Q: What does DFT-PBEsol give for the IrCo5(010) surface (space group Cmmm, #65) (d_slab = 5.3 Å)?
A: The work function is 4.82 eV.

Q: What does optB86b-vdW give for the FeSi-type cobalt monosilicide(001) surface (d_slab = 8.8 Å)?
A: The work function is 4.69 eV.
In experiments on CoSi (P213), the work function is 4.87 eV (polycrystal).